Computed values

With DFT (r2SCAN), we obtain for AgAlS2 (space group P3m1) a highest mode slope of 6.1 cm-1/GPa, a highest mode Gruneisen parameter of 1.16, a least Gruneisen parameter of modes from 50 cm-1 of 1.16 and a bulk modulus of 84 GPa.
Experiment gives Ge3N4 (P63/m) a bulk modulus of 218 GPa (β). Calculations on phenacite-type Ge3N4 with DFT (r2SCAN) yield a highest mode slope of 5.9 cm-1/GPa, a highest mode Gruneisen parameter of 1.29, a least Gruneisen parameter of modes from 50 cm-1 of -3.4 and a bulk modulus of 199 GPa.
With r2SCAN+U, we obtain for tetragonal Ba2Fe3O8Y (space group P4/mmm) a highest mode slope of 6.3 cm-1/GPa, a highest mode Gruneisen parameter of 1.28, a least Gruneisen parameter of modes from 50 cm-1 of 0.58 and a bulk modulus of 139 GPa.
Calculations on ZrRuP (space group Pnma) with DFT (r2SCAN) yield a highest mode slope of 3.1 cm-1/GPa, a highest mode Gruneisen parameter of 1.79, a least Gruneisen parameter of modes from 50 cm-1 of 1.37 and a bulk modulus of 220 GPa.
With DFT (r2SCAN), we obtain for cubic Mg3N2 a highest mode slope of 6.2 cm-1/GPa, a highest mode Gruneisen parameter of 1.19, a least Gruneisen parameter of modes from 50 cm-1 of 0.15 and a bulk modulus of 119 GPa.
Calculations on orthorhombic B2NbNi (space group Pnma) with DFT (r2SCAN) yield a highest mode slope of 4.2 cm-1/GPa, a highest mode Gruneisen parameter of 1.60, a least Gruneisen parameter of modes from 50 cm-1 of 1.29 and a bulk modulus of 285 GPa.
With r2SCAN+rVV10, we obtain for monoclinic Ag2HgS2Se2Sn (space group C2) a highest mode slope of 10.5 cm-1/GPa, a highest mode Gruneisen parameter of 1.30, a least Gruneisen parameter of modes from 50 cm-1 of -0.7 and a bulk modulus of 41 GPa.
Calculations on CaBe2N2 (space group I4/mcm) with DFT (r2SCAN) yield a highest mode slope of 8.3 cm-1/GPa, a highest mode Gruneisen parameter of 0.74, a least Gruneisen parameter of modes from 50 cm-1 of -0.34 and a bulk modulus of 99 GPa.
Calculations on cubic Co7Ge6Ti4 (space group Im-3m) with DFT (r2SCAN) yield a highest mode slope of 3.3 cm-1/GPa, a highest mode Gruneisen parameter of 1.69, a least Gruneisen parameter of modes from 50 cm-1 of 0.8 and a bulk modulus of 173 GPa.
In the lab, CuGeO3 (Pmma) shows a bulk modulus of 40 GPa. Calculations on rhombohedral CuGeO3 (space group R-3) with DFT (r2SCAN) yield a highest mode slope of 2.6 cm-1/GPa, a highest mode Gruneisen parameter of 0.22, a least Gruneisen parameter of modes from 50 cm-1 of -3.2 and a bulk modulus of 74 GPa.
Calculations on rhombohedral CoO3Sr (space group R-3m) with r2SCAN+U yield a highest mode slope of 7.5 cm-1/GPa, a highest mode Gruneisen parameter of 2.11, a least Gruneisen parameter of modes from 50 cm-1 of 1.33 and a bulk modulus of 153 GPa.
Calculations on monoclinic F2O4Pb2Se (space group C2/c) with DFT (r2SCAN) yield a highest mode slope of 3.2 cm-1/GPa, a highest mode Gruneisen parameter of 0.24 and a bulk modulus of 64 GPa.
Calculations on monoclinic Bi2O10Se3 (space group C2/c) with DFT (r2SCAN) yield a highest mode slope of 7.0 cm-1/GPa, a highest mode Gruneisen parameter of 0.27, a least Gruneisen parameter of modes from 50 cm-1 of -2.7 and a bulk modulus of 34 GPa.
With DFT (r2SCAN), we obtain for orthorhombic Ba2In2O5 a highest mode slope of 10.5 cm-1/GPa, a highest mode Gruneisen parameter of 1.68, a least Gruneisen parameter of modes from 50 cm-1 of 0.53 and a bulk modulus of 103 GPa.
Calculations on hexagonal AlN2Zr3 (space group P63/mmc) with DFT (r2SCAN) yield a highest mode slope of 4.5 cm-1/GPa, a highest mode Gruneisen parameter of 1.57, a least Gruneisen parameter of modes from 50 cm-1 of 1.19 and a bulk modulus of 176 GPa.
With DFT (r2SCAN), we obtain for cubic F3Mg3N (space group Pm-3m) a highest mode slope of 7.8 cm-1/GPa, a highest mode Gruneisen parameter of 1.57, a least Gruneisen parameter of modes from 50 cm-1 of -0.05 and a bulk modulus of 119 GPa.